Calculated properties

* α-cristobalite SiO2(101) with a single-silanol density of 4.9 nm⁻², band of the O-H stretch of hydrogen-bonded OH bonded to Si (one mode per cell) at the reacting site before the step O-Hf(C5H5)2Cl* + H2O → O-Hf(C5H5)2(OH)* + HCl (earlier: HfCp2Cl2 binds at O-H and loses Cl as HCl), lateral cell size 1.6 nm²: DFT (PBEsol) (remark: such values missed their lab check in r2SCAN+rVV10) harmonic wavenumber 3367 cm-1